First-principles data

MgCdSn4O6 in Pm, -1% biaxial strain in the (001) plane by MACE-MPA-0+D3(BJ) (machine-learned potential) → energy relative to the unstrained structure 0.302 meV per atom, average in-plane normal stress (+ tensile, − compressive) -0.243 GPa
ZrCd₂ in No. 141, (001) in-plane biaxial strain of -1.5% by r2SCAN meta-GGA → lattice constant a 4.307 Å, c 27.36 Å, mass density 8.275 g cm⁻³, ⟨d_NN⟩ 3.045 Å, minimum first-shell distance around Cd 3.045 Å, longest Cd–X distance (X = first-shell neighbor) 3.157 Å
Zn8AlGa in C2/m, -0.5% biaxial strain in the (001) plane by DFT (PBEsol) → average volume per atom 14.6 Å³/atom
Hf₅SnSi₂ in No. 140 by DFT (PBEsol) → E_form -0.69 eV per atom
Sr2CuFeO3Se in P4/nmm by SOGGA → total magnetic moment per atom 0.54 μ_B/atom
AlPb2NbO6 in Amm2 by DFT (PBEsol) (remark: doubtful) → m_e* 0.87 m₀
PbSrPBr in No. 160, +1.5% strain along the [11̄00] axis, no transverse cell relaxation by HSE06 hybrid DFT → theoretical band gap E_g 1.93 eV
C₁₄N₂H₆SeS in No. 1 by r²SCAN+D3(BJ) → E_form 0.04 eV per atom
vanadium monotelluride in No. 63 by PBEsol+U → maximum spin magnetic moment on a single atom 2.468 μB
FeCoNi₄ in No. 12, using the FePdNi₄ cell parameters by DFT (PBEsol) → ⟨d_NN⟩ 2.504 Å, ⟨d⟩ from the Co site to its 12 NNs 2.513 Å
C8H24N6NiO4 in P-1 by r²SCAN+rVV10 (remark: doubtful) → harmonic mean of the directional hole effective masses 3.501 m₀
VPd6In in P4/mmm by r²SCAN+rVV10 → total magnetic moment per atom 0.14 μ_B/atom
Rb₄IrS₄ in No. 12 by MACE-MPA-0 (machine-learned potential) (remark: not the ground state) → K_0 19 GPa
Ca₂C in No. 225 by PET-OMAD-S (machine-learned potential) → average volume per atom 19.7 Å³/atom
Hf₃Te₂Se in No. 155 by PET-OMat-S (machine-learned potential) → average volume per atom 22.3 Å³/atom
In8AlGaP6Sb4 in C2, +4.5% shear strain between [100] and [010] by r2SCAN meta-GGA → theoretical band gap E_g 0.29 eV